DFT results

compound, symmetry, system, theory, remark, highest zone-center phonon frequency [cm-1]
triclinic ZnTlAlSe3Te, P1, "biaxial ε_∥ = -0.5%, (001) plane", B3LYP, without LO-TO splitting, 339